| Compound | Space group | System | Functional | Remark | Result | lab value |
|---|---|---|---|---|---|---|
| HoMnC2 | Amm2 | double counting: fixed, kelvin: 600 | PBEsol+DMFT at 600 K with a fixed double counting, paramagnetic | 4f levels left out; 4f moments left out | DMFT bandgap E_g in the PM phase 0.0 eV; DMFT local moment m_loc on long timescales 1.7 Bohr magnetons; instantaneous on-site magnetic moment m_inst (DMFT) 2.47 Bohr magnetons | - |
| tetragonal ZnMnFeF6 | #102 | - | r2SCAN+U | - | E_f -2.7 eV/atom | - |
| tetragonal copper(II) ferrite (CuFe2O4) | #91 | - | r2SCAN meta-GGA | - | max. atomic moment 3.74 Bohr magnetons; saturation magnetic polarisation J_s 0.16 T; E(lowest non-FM order) − E(FM) -225 meV per magnetic atom | CuFe2O4 (inverse spinel): saturation magnetisation 0.17 T |
| orthorhombic Fe3CoP4 | #26 | - | r2SCAN meta-GGA | - | volume 11 A^3/atom | - |
| rhombohedral LuAgS2 | #166 | - | HSEsol | - | calculated energy band gap 3.0 eV | - |
| trigonal NiBr2Cl2 | #164 | - | HSE06 hybrid DFT | - | calculated energy band gap 1.0 eV | - |
| orthorhombic HfWOs | #65 | - | DFT (PBE) | - | total magnetic moment per atom 0.0 μB/atom | - |
| monoclinic Sr2NiFe2N3 | #15 | - | DFT (PBE) | - | max. atomic moment 1.47 Bohr magnetons; saturation magnetic polarisation J_s 0.00 T; Fermi-level spin polarization magnitude 0.0 %; E(lowest non-FM order) − E(FM) -138 meV per magnetic atom | - |
| triclinic Na2Mn(SO4)F2 | #2 | - | r2SCAN meta-GGA | - | total magnetic moment per atom 0.0 μB/atom | - |
| cubic potassium hexafluoroiodate (KIF6) | #225 | - | PBE0 | - | volume 25 A^3/atom | - |
| orthorhombic manganese chromate (MnCrO4) | #29 | - | r2SCANh | - | total magnetic moment per atom 0.8 μB/atom | Mn0.5Cr0.5O2 (alloy, orthorhombically distorted rutile, CaCl2 type, Pnnm): saturation moment per atom 0.107 μB |
| Na2ThTeO6 | P42 | - | HSE06 hybrid DFT | - | calculated lowest direct bandgap 4.92 eV | - |
| tetragonal CeScMn4 | #119 | - | r2SCAN meta-GGA | - | volume 18 A^3/atom | - |
| hexagonal GdLuPb | #194 | - | r2SCAN meta-GGA | - | D_calc 10.62 g/cm^3; energy relative to the most stable decomposition products 119 meV per atom; cohesive energy 4.19 eV/atom; density of states at the Fermi energy 0.52 per eV per atom | - |
| trigonal Li2BaPt2 | #164 | - | DFT (PBE) | - | E_f -0.4 eV/atom | - |
| Au2MnAl | Fm-3m | - | DFT (PBE) | - | D_calc 12.12 g/cm^3; energy relative to the most stable decomposition products 12 meV per atom; cohesive energy 3.60 eV/atom; density of states at the Fermi energy 0.42 per eV per atom | - |